Q: What does DFT-PBEsol give for ilmenite NiTiO$_3$ (R$\bar{3}$) (under uniaxial strain of +4.5% in the [1$\bar{1}$00] direction, other dimensions fixed) (remark: not the ground state)?
A: The softest optical mode frequency at q = 0 (negative if unstable) is 177.8 cm^-1.

Q: What does DFT-HSE06 give for Sc$_4$PSe$_3$ (Pm$\bar{3}$m) (-2% equibiaxial strain in (111))?
A: The softest optical mode frequency at q = 0 (negative if unstable) is 79.44 cm^-1.